- O vacancy with added Cl near the amorphous HfO2/amorphous SiO2 interface, 2.7 Å into the amorphous HfO2 from interface 1: r2SCAN (remark: one site in one model; a metastable level in HSE06; the glass itself may hold the carrier; involves a charge at which the stack's own anions bond to each other; the same calculation in HSE06 missed its lab check) (+3/+2) charge transition level above the a-HfO2 VBM 0.11 eV